Computed values

Compound & System & Functional & Remark & QCC C_Q for Zn-67 [MHz] \\
\hline
amorphous In-Ga-Zn oxide (In:Ga:Zn = 5:1:3) & Zn atom (bonded to 4 O at 1.93 to 2.04 Å) (the higher in coupling of 2 such), defect-free, quenched sample 3 & LAK on r2SCAN geometries & such values missed their lab check; a learned potential made the glass & 20.7 \\